First-principles data

Crystal & Space group & Functional & Volumetric mass density [g/cm3] & Cohesive energy [eV atom⁻¹] \\
\hline
Be$_{6}$B$_{2}$O$_{9}$ & #5 & r2SCAN & 3.13 & 6.38 \\